First-principles data

Q: What does r²SCAN give for the N-for-O substitution in amorphous In-Ga oxide with 1 In to every 1 Ga (O site originally coordinated by three Ga (1.89, 1.92, 2.20 Å) and one In (2.16 Å)) (remark: a learned potential made the glass; not checked against measurements, and a related check on crystals missed; a single hole may be bound too weakly; one site in one model; includes a lasting rearrangement of the glass)?
A: The effective correlation energy U is -0.13 eV.

Task: estimate the TASK result for an O vacancy near the interface of amorphous SiO2 on amorphous InGaZnO4 (1.2 Å into the amorphous InGaZnO4 from interface 2, at a site bonded to 3 In) (remark: one site in one model; an unsure charge correction; the same calculation in HSE06 missed its lab check).
Answer: effective correlation energy U (charge 0) 1.31 eV

Q: What does r²SCAN give for interstitial oxygen in amorphous indium gallium oxide (In:Ga = 3:1) (where, in charge state 0, a peroxide bond joins an O lying 2.04 Å from Ga and 2.14 Å from In to an O lying 2.16, 2.32 and 2.40 Å from three In atoms) (remark: a learned potential made the glass; not checked against measurements, and a related check on crystals missed; a single hole may be bound too weakly; one site in one model)?
A: The effective correlation energy U is -0.72 eV.

Task: estimate the HISS result for the N_O defect in a-In-Ga-Zn-O with a cation ratio of In:Ga:Zn = 3:1:1 (O site, originally CN = 3 with r(O–In) = 2.09, 2.12, 2.15 Å) (remark: a learned potential made the glass; not checked against measurements, and a related check on crystals missed; a single hole may be bound too weakly; one site in one model).
Answer: effective correlation energy U 1.13 eV

Task: estimate the DD-PBE0 result for interstitial O2 in a-InGaZnO with In:Ga:Zn = 1:2:1 (mean across sites adjacent to voids) (remark: a learned potential made the glass; not checked against measurements, and a related check on crystals missed).
Answer: effective correlation energy U 0.31 eV

Task: estimate the HISS result for interstitial O near the interface of amorphous Al2O3 on amorphous InGa3Zn2O8 (0.9 Å into the amorphous InGa3Zn2O8 from interface 2, bonded to 1 Al + 1 Ga + 1 O at charge +2, bonded to 1 Ga + 1 In + 1 Zn at charge -2) (remark: one site in one model; the same calculation in HSE06 missed its lab check).
Answer: effective correlation energy U (charge +1) -0.43 eV

Q: What does HISS give for self-trapped holes (a peroxide at charge +2) in amorphous In-Ga oxide (In:Ga = 1:5) (on atoms within a few Å of an O site at the top of the valence band, originally bonded to Ga at 1.81 Å, Ga at 1.98 Å, In at 2.07 Å) (remark: a learned potential made the glass; not checked against measurements, and a related check on crystals missed; a single hole may be bound too weakly; one site in one model)?
A: The effective correlation energy U is -0.43 eV.

Task: estimate the HISS result for V_O defect in the interface region of a-Al2O3 on a-SiO2 (z = 4.4 Å into a-Al2O3 (z = 0 at interface 1), bonding neighbors: 3 Al) (remark: one site in one model; the same calculation in HSE06 missed its lab check).
Answer: effective correlation energy U (charge -1) -0.21 eV

Q: What does HSE give for interstitial H near the interface of SiO2 on Si0.75Ge0.25(001) strained to Si (1.9 Å into the amorphous SiO2 from interface 2, bonded to 1 O at charge +1, bonded to 1 Si at charge -1) (remark: one site in one model; a lower state of another sort isn't counted; the H stays a proton, with its electrons on the stack's own atoms; its depth differs with its charge; this method missed its lab check)?
A: The effective correlation energy U (charge 0) is -0.24 eV.

Task: estimate the HSE result for a carbon dangling bond back-bonded to three silicon atoms near the interface of SiO2 on the polar basal faces of 4H-SiC (model #3) (0.9 Å deep in 4H-SiC, interface 2, C-face (000-1) 4H-SiC/SiO2) (remark: one site in one model; this method failed its lab check).
Answer: effective correlation energy U (charge 0) 1.96 eV

Task: estimate the HISS result for an interstitial H atom close to the interface of HfO2/SiO2 with Si0.75Ge0.25(001) pseudomorphically strained to Si (1.6 Å into the amorphous SiO2 from interface 1, the upper (001) face of Si0.75Ge0.25 against SiO2, bonded to 1 O at charge +1, bonded to 1 Si at charge -1) (remark: one site in one model; a lower state of another sort isn't counted; its depth differs with its charge; the same calculation in HSE06 missed its lab check).
Answer: effective correlation energy U (charge 0) -2.49 eV

Task: estimate the r²SCAN result for a germanium dangling bond with two Si back-bonds and one Ge back-bond near the SiO2/Si0.5Ge0.5(001) interface, Si0.5Ge0.5 relaxed (0.5 Å from interface 2 on the Si0.5Ge0.5 side) (remark: one site in one model; the same calculation in HSE06 failed its lab check on Si and SiC).
Answer: effective correlation energy U (charge 0) 0.62 eV

Task: estimate the HSE result for a Si dangling bond (backed by three Si, a centre of the Pb family) near the interface of interface between SiO2 and Si(111) (in the silicon, 0.8 Å away from interface 2) (remark: one site in one model; this method failed its lab check).
Answer: effective correlation energy U (charge 0) 0.86 eV

Q: What does DD-PBE0 give for N on O's site in amorphous In-Ga-Zn oxide (In:Ga:Zn = 3:1:2) (at an O site originally bonded to Ga at 1.95 Å, In at 2.08 Å, In at 2.19 Å, In at 2.27 Å) (remark: a learned potential made the glass; not checked against measurements, and a related check on crystals missed; a single hole may be bound too weakly; one site in one model)?
A: The effective correlation energy U is -0.88 eV.

Task: estimate the HISS result for an interface-adjacent O vacancy in the Al2O3/4H-SiC(0001) heterostructure (5.3 Å into amorphous Al2O3 from interface 2 (C face, (000-1), of 4H-SiC), site bonded to 3 Al) (remark: one site in one model; not converged with the cell's size; a lower structure may be missing; the same calculation in HSE06 missed its lab check).
Answer: effective correlation energy U (charge +1) -0.92 eV

Task: estimate the HISS result for nitrogen incorporated in place of oxygen in a low-density amorphous InGaZnO4 network (mass density 5.24 g/cm³) (O site, first shell in the undefected cell: 2 Ga at 1.86, 1.90 Å + 2 Zn at 2.03, 2.27 Å) (remark: a learned potential made the glass; not checked against measurements, and a related check on crystals missed; a single hole may be bound too weakly; one site in one model; includes a lasting rearrangement of the glass).
Answer: effective correlation energy U 0.55 eV